Formula	System	Theory	Remark	Result
the reaction CH3CH* → CH2CH* + H* on Al-terminated D023-ZrAl3(110)	-	r2SCAN+rVV10//rev-vdW-DF2	not checked against measurements	reaction energy for separately adsorbed reactants and products 0.46 eV
ZnF2(110) with one added ZnF2 unit	ligand transfer F* + AlCl(CH3)2 → CH3* + AlFCl(CH3), which hands CH3 to the added Zn atom (originally bonded to 5 F), 1.65 nm² cell	RPBE//r2SCAN+rVV10	not checked against measurements; a surface atom is also pulled from its site	E_rxn, isolated reactants to isolated products -1.36 eV; ΔE_rxn (separated reactants → adsorbed products, before desorption) -1.88 eV; desorption energy of the volatile product 0.53 eV
(0001)-oriented beta-Si3N4 with surface concentrations of 6.0 NH2/nm2 and 6.0 NH/nm2	reaction N-H* + SiMe2Cl2 → N-SiMe2Cl* + HCl (first ligand exchange), 1.50 nm² supercell	r2SCAN+rVV10	not checked against measurements; other bonds change too	E(separated products) − E(separated reactants) 0.06 eV; energy of the adsorbed products relative to the separated reactants, prior to desorption -1.02 eV; E_des of the gas-phase product 1.08 eV
dissociation of adsorbed HCOOH into adsorbed COOH and H on Ir(211) with 1.6 preadsorbed Cp ligands per nm²	surface cell area 1.82 nm²	r2SCAN+rVV10//rev-vdW-DF2	not checked against measurements	reaction energy for separately adsorbed reactants and products -1.27 eV